DFT results

Formula & Case & Method & Remark & Result \\
\hline
a-InGaZnO$_{4}$ terminated by OH at an areal density of 6.9 nm⁻² & band of the O-H stretch of OH bonded to Ga and In (one mode per cell) at the reacting site after the step O-SiH2(NEt2)* + H2O → O-SiH2(OH)* + HNEt2 (earlier: SiH2(NEt2)2 binds at O-H and loses NEt2 as HNEt2), supercell cross-section 1.2 nm² & PBEsol & not checked against measurements; one small patch, and a learned potential made the glass; the product may have lower forms; rough, from few k-points & IR intensity per cell summed over both in-plane directions 14 km/mol \\
RuO4 adsorbed on bare MgO(100) & coverage 0.71 per nm², intact & rev-vdW-DF2//r2SCAN+rVV10 & not checked against measurements; the gap nearly closes, so it's sensitive to the cell and method & ΔE$_{ads}$ (negative means binding) -0.79 eV \\